Calculated properties

Calculations on Ti3Al (P63/mmc) with r2SCAN (remark: without LO-TO splitting) yield a top optical phonon of 319 cm-1.